Computed values

crystal  case  method  remark  energy of the heaped or upright form less the flat-lying form [eV]
4-atom W cluster supported on α-cristobalite SiO$_2$(101) with a single-silanol density of 4.9 nm⁻²  not reacted with the substrate  HSE06+D3(BJ)//r2SCAN+rVV10  the same calculation in r2SCAN+rVV10 missed its lab check; may include a change of the surface itself; rests on an intact structure that is metastable against reacting with the surface  0.28
Pd_4/GaN(10$\bar{1}$0) (clean surface)  not reacted with the substrate  PBEsol  the same calculation in r2SCAN+rVV10 missed its lab check  0.08
Ru6/Cu(100)  not reacted with the substrate  r2SCAN+rVV10  this method missed its lab check  1.15
a 3-atom Cu cluster on bare bixbyite In2O3(111)  unreacted with the surface  rev-vdW-DF2  the same calculation in r2SCAN+rVV10 missed its lab check  0.07
a 5-atom Ta cluster on monolayer 1T-HfS2  unreacted with the surface  rev-vdW-DF2  the same calculation in r2SCAN+rVV10 missed its lab check  -1.01
Mo_6 on clean Ta-terminated θ-TaN(0001)  not reacted with the substrate  RPBE  the same calculation in r2SCAN+rVV10 missed its lab check; a larger cell may hold a lower, longer shape  0.78
a 5-atom Ru cluster on W(110)  unreacted with the surface  r2SCAN+rVV10  this method missed its lab check  2.70
Sn_4 cluster on graphene  not reacted with the substrate  r2SCAN+rVV10  this method missed its lab check; the heaped form may be barely stable, or a saddle  0.34